First-principles data

trigonal HfPdGe in P31m, #157, Bi_Ge (next to 6 Hf and 3 Pd), substituted fraction x = 1/9 by r²SCAN+SOC => density of states within about 0.4 eV of the Fermi energy 0.322 states/eV per atom
tetragonal MgSc2InN in P4/mmm, #123, C_N, substituted fraction x = 1/8 by HSE06 => density of states within about 0.4 eV of the Fermi energy 0.169 states/eV per atom
tetragonal PdAu2In in I-4m2, #119, Zn_In, substituted fraction x = 1/8 by r²SCAN+SOC => density of states within about 0.4 eV of the Fermi energy 0.325 states/eV per atom
Nb6CP2 in C2/m, Ta substituting for Nb (14-fold site), 1 in 18 by LDA => density of states within about 0.4 eV of the Fermi energy 0.462 states/eV per atom
orthorhombic Mg5Rh6Cu in Immm, #71 by r²SCAN => density of states within about 0.4 eV of the Fermi energy 0.786 states/eV per atom
cubic MgIn5O8 in F-43m, #216 by AM05 => density of states within about 0.4 eV of the Fermi energy 0.078 states/eV per atom
orthorhombic NbMoS4 in Pmmn, #59 by LDA => density of states within about 0.4 eV of the Fermi energy 0.538 states/eV per atom
orthorhombic NbRu2Zn in Immm, #71 by r²SCAN-L => density of states within about 0.4 eV of the Fermi energy 0.809 states/eV per atom
orthorhombic Ag3GeS4 in Pmn2_1, #31 by r²SCAN => density of states within about 0.4 eV of the Fermi energy 0.595 states/eV per atom
tetragonal WIr2In in P4/mmm, #123, Ag_In, substituted fraction x = 1/8 by HSE06 => density of states within about 0.4 eV of the Fermi energy 0.378 states/eV per atom
tetragonal RuCuAl3 in I4mm, #107, neutral H_i, 25-atom supercell by r²SCAN => density of states within about 0.4 eV of the Fermi energy 0.291 states/eV per atom
trigonal TaFeB in P31m, #157 by GGA-PBEsol => density of states within about 0.4 eV of the Fermi energy 0.603 states/eV per atom, electron spin polarization in an energy window around EF 1.31 %, maximum atom-resolved spin moment 0.062 Bohr magnetons
hexagonal GdRu3B2 in P6/mmm, #191, N_B, substituted fraction x = 1/12 by HSE06 => density of states within about 0.4 eV of the Fermi energy 0.409 states/eV per atom, electron spin polarization in an energy window around EF 30.17 %, total spin moment per cell 38.62 Bohr magnetons, maximum atom-resolved spin moment 7.199 Bohr magnetons
Ir3B2 in Fdd2, neutral N interstitial, 30-atom cell by r²SCAN+SOC => density of states within about 0.4 eV of the Fermi energy 0.462 states/eV per atom
Ru2Co3Ni5 in P3m1 by optB88-vdW => density of states within about 0.4 eV of the Fermi energy 1.318 states/eV per atom, electron spin polarization in an energy window around EF -37.43 %, maximum atom-resolved spin moment 1.694 Bohr magnetons
Mo5RuPtAl in Pmm2, Ni substituting for Pt, 1 in 4 by HSE12s => density of states within about 0.4 eV of the Fermi energy 0.455 states/eV per atom